First-principles data

Within r2SCAN, a complex of a N vacancy defect and N-site O (Vac$_{\mathrm{N}}$–O$_{\mathrm{N}}$) in beta-Si$_{3}$N$_{4}$ in P6$_{3}$/m, No. 176 (remark: the host may rearrange around O_N–v_N(-3); the host may rearrange around O_N(-1)) is found to have a binding energy (positive if they attract) (O_N(-1) + v_N(-2) → O_N–v_N(-3)) of 1.03 eV.
Within r2SCAN, Sn on Hf's site next to interstitial F in monoclinic HfO2 in P21/c (remark: Sn_Hf–F_i can rearrange into a lower defect; F_i can rearrange into a lower defect) is found to have a binding energy (positive if they attract) (Sn_Hf(0) + F_i(-1) → Sn_Hf–F_i(-1)) of 0.06 eV and a binding energy (positive if they attract) (Sn_Hf(-2) + F_i(-1) → Sn_Hf–F_i(-3)) of 0.13 eV.
A complex of an Al vacancy defect and Al-site Si (Vac$_{\mathrm{Al}}$–Si$_{\mathrm{Al}}$) in θ-Al$_{2}$O$_{3}$ was studied in r2SCAN (remark: the host may rearrange around Si_Al–v_Al(+1)), where its binding energy (positive if they attract) (Si_Al(+1) + v_Al(0) → Si_Al–v_Al(+1)) equals -0.16 eV.
Within PBE0, a complex of O-site F and Be-site B (F$_{\mathrm{O}}$–B$_{\mathrm{Be}}$) in wurtzite BeO (remark: B_Be–F_O(-4) can rearrange into a lower defect; B_Be–F_O(-4) may not be converged; B_Be–F_O can rearrange into a lower defect) is found to have a binding energy (positive if they attract) (B_Be(-3) + F_O(-1) → B_Be–F_O(-4)) of 2.10 eV.
Within r2SCAN, a complex of a Hf vacancy defect and O-site F (Vac$_{\mathrm{Hf}}$–F$_{\mathrm{O}}$) in hafnon (HfSiO$_{4}$) is found to have a binding energy (positive if they attract) (F_O(+1) + v_Hf(-2) → F_O–v_Hf(-1)) of 2.04 eV.
A complex of a Ga vacancy defect and Ga-site Ca (Vac$_{\mathrm{Ga}}$–Ca$_{\mathrm{Ga}}$) in GaN was studied in HSE06 (remark: Ca_Ga–v_Ga(+2) can rearrange into a lower defect; the host may rearrange around Ca_Ga–v_Ga(+2); Ca_Ga–v_Ga can rearrange into a lower defect), where its binding energy (positive if they attract) (Ca_Ga(+1) + v_Ga(+1) → Ca_Ga–v_Ga(+2)) equals 2.64 eV.
Within HSE06, Mg on In's site next to Zr on In's site in bixbyite In2O3 in Ia-3 is found to have a binding energy (positive if they attract) (Fermi level at mid-gap) of 0.48 eV, a binding energy (positive if they attract) (Fermi level at the conduction band's bottom) of 0.48 eV and a binding energy (positive if they attract) (between neutral defects) of 2.32 eV.
Within HSE06, a complex of interstitial O and Si-site P (O$_{\mathrm{i}}$–P$_{\mathrm{Si}}$) in 4H-SiC in P6$_{3}$mc, No. 186 is found to have a binding energy (positive if they attract) (P_Si(+1) + O_i(0) → P_Si–O_i(+1)) of 0.26 eV and a binding energy (positive if they attract) (P_Si(+1) + O_i(-2) → P_Si–O_i(-1)) of 0.71 eV.
A complex of interstitial H and Si-site Mg (H$_{\mathrm{i}}$–Mg$_{\mathrm{Si}}$) in α-quartz SiO$_{2}$ was studied in PBE0 (remark: Mg_Si–H_i(-3) is lower with its parts further apart; the host may rearrange around Mg_Si–H_i(-3); Mg_Si–H_i(-3) may not be converged), where its binding energy (positive if they attract) (Mg_Si(-2) + H_i(-1) → Mg_Si–H_i(-3)) equals -1.38 eV.
Within HSE06, C on O's site next to Hf on Ga's site in beta-Ga2O3 in C2/m is found to have a binding energy (positive if they attract) (C_O(0) + Hf_Ga(+1) → C_O–Hf_Ga(+1)) of -0.51 eV and a binding energy (positive if they attract) (C_O(-2) + Hf_Ga(+1) → C_O–Hf_Ga(-1)) of 0.70 eV.
Within HSE06, P on Ge's site next to a vacancy of O in alpha-quartz GeO2 in P3121 (remark: the host may rearrange around P_Ge(-1)) is found to have a binding energy (positive if they attract) (P_Ge(-1) + v_O(0) → P_Ge–v_O(-1)) of 0.02 eV.
A complex of a Zn-on-Ga antisite defect and In-site Hf (Zn$_{\mathrm{Ga}}$–Hf$_{\mathrm{In}}$) in InGaZnO$_{4}$ in P2/m, No. 10 (an ordered alloy) was studied in HSE06, where its binding energy (positive if they attract) (Hf_In(+1) + Zn_Ga(0) → Hf_In–Zn_Ga(+1)) equals 0.12 eV and its binding energy (positive if they attract) (Hf_In(+1) + Zn_Ga(-1) → Hf_In–Zn_Ga(0)) equals 0.36 eV.